compound; symmetry; case; method; remark; result
W3MoSSe7; Pm; neutral W-on-Se antisite (site 4 of 7), 24-atom cell, from the pure elements; rVV10; doubtful; defect formation energy 5.6 eV
Cs₂GeP₂; #72; neutral oxygen interstitial (Oᵢ), supercell size: 30 atoms; r²SCAN; -; largest shift of a host atom 0.420 Å
tungsten(VI) sulfide (WS₃); #191; -; vdW-DF2; -; density of states within about 0.4 eV of the Fermi level 0.523 states/eV per atom
MgLa₂CBi; #123; cadmium at the magnesium position (Cd_Mg), 1 out of 6; HSEsol; -; density of states within about 0.4 eV of the Fermi level 0.346 states/eV per atom
Sc₃GeTe₂; #70; (010) slab, 8.5 Å slab; r2SCAN+SOC; -; density of states within about 0.2 eV of the Fermi level 0.399 states/eV per atom
Ba₄Ag₂N; #11; -; GGA-PBEsol; -; "density of states within about 0.4 eV of the Fermi level 0.672 states/eV per atom; shear modulus (Hill average) 5.91 GPa; Young's modulus (Hill average) 15.68 GPa; Poisson's ratio (Hill average) 0.327; longitudinal speed of sound in a polycrystal 2.149 km/s; transverse speed of sound in a polycrystal 1.090 km/s"
Pt₂SSe₃; #6; nanosheet, 1-layer slab; r2SCAN+rVV10; doubtful; electron affinity 4.6 eV
Sr2IrPtGa4; Pm; -; v2-sregTM; -; density of states within about 0.4 eV of the Fermi level 0.470 states/eV per atom
NiAs-type magnesium telluride; -; (112̄0) slab, 8.4 Å slab; r²SCAN; -; ionization potential 6.0 eV
SnSi₁₅; #156; neutral missing silicon atom (V_Si) (site 5 of 15), supercell size: 64 atoms; DFT-LDA; -; density of states within about 0.4 eV of the Fermi level 0.105 states/eV per atom
CsZn₄As₃; #123; neutral missing arsenic atom (V_As) (8-fold site), supercell size: 32 atoms; r²SCAN; -; "mean outward shift of the defect site's first shell of neighbours -0.255 Å; largest shift of a host atom 0.277 Å"
TiNbMo5; Fmm2; (100) surface, 7.9 Å film; r²SCAN; -; "mean distance to the nearest neighbour 2.571 Å; distance between the film's outermost nuclei 6.314 Å; shortest distance between two atoms 2.444 Å"
Ba₃CaAu; #221; neutral native barium interstitial (Baᵢ), relative to the pure elements, supercell of 35 atoms; MS-B86bl; doubtful: it includes the strain energy of another functional's geometry; defect formation energy 0.0 eV
Sc₉SbGe₆; #162; widely separated impurity pair; GGA-PBEsol; -; "density of states within about 0.4 eV of the Fermi level 0.687 states/eV per atom; interaction energy of the pair (negative for attraction) 0.428 eV"
Ca₂HfO₄; #55; (100) slab, 5.7 Å slab; HSE; -; calculated smallest direct gap 2.997 eV
CaZrMn₄Si₄; #123; gallium at the silicon position (Ga_Si) (site 2 of 2), 1 out of 16; GGA-PBEsol; doubtful: the average over energy may be far from the value at the Fermi level itself, and can even change the other way; spin polarisation near the Fermi level 2.50 %
MgNi₂IrO₆; #146; neutral argon interstitial (Arᵢ), relative to the pure elements, supercell of 40 atoms; HSE; doubtful: it includes the strain energy of another functional's geometry; defect formation energy 8.6 eV
La₃Cu; #62; -; r²SCAN; -; density of states within about 0.4 eV of the Fermi level 1.177 states/eV per atom
Y₂HfP₃; #139; (100) slab, 11.6 Å slab; r²SCAN; -; density of states within about 0.2 eV of the Fermi level 0.310 states/eV per atom
Au12Ag3Zn; P4/mmm; neutral Au vacancy (site 1 of 5), 32-atom cell, from the pure elements; BEEF-vdW; doubtful: it includes the strain energy of another functional's geometry; defect formation energy 0.4 eV
TiSn₃S₂Se₆; -; nanosheet; r²SCAN; -; ionization potential 6.3 eV
TiMo₃Te₈; #8; -; HSE; -; density of states within about 0.4 eV of the Fermi level 0.311 states/eV per atom
Mg₃Y₃CuSi₂; #189; (101̄0) slab, 18.5 Å slab; GGA-PBEsol; -; density of states within about 0.2 eV of the Fermi level 0.437 states/eV per atom
TiNb₂Ga₂; #127; -; r²SCAN; -; density of states within about 0.2 eV of the Fermi level 0.749 states/eV per atom
Ti₄RuFe₃; #123; (110) slab, 8.4 Å slab; GGA-PBEsol; -; work function 4.6 eV
Al₈Si; #139; (101) slab, 14.4 Å slab; r2SCAN+rVV10; doubtful; density of states within about 0.2 eV of the Fermi level 0.427 states/eV per atom
BaIrRh₂In₄; #166; -; HSE; -; calculated band gap 0.0 eV
Mg₂AuSn; #123; (110) slab, 13.8 Å slab; r²SCAN; -; work function 3.9 eV
CaAu₁₀Cu₂; #2; neutral missing copper atom (V_Cu), supercell size: 26 atoms; GGA-PBEsol; -; density of states within about 0.4 eV of the Fermi level 0.292 states/eV per atom
anatase TiO2; I41/amd; K substituting for Ti, 1 in 10; GGA-PBEsol; -; substitution energy 11.6 eV
Sc₄RhPt₂Pd; #166; neutral missing scandium atom (V_Sc) (next to 3 Pd, 4 Pt and 1 Rh), supercell size: 32 atoms; HSEsol; -; density of states within about 0.4 eV of the Fermi level 0.462 states/eV per atom
Sc3Co2Pd; P4/mmm; (110) surface, 6.7 Å film; GGA-PBEsol; -; net moment 0.0 μB per atom